DFT results

BaMg₂P₂ (P3̄m1), (101̄0) biaxial strain, ε = +1.2% | MACE-MPA-0+D3(BJ) (machine-learned potential) | atomic volume: 24 A^3/atom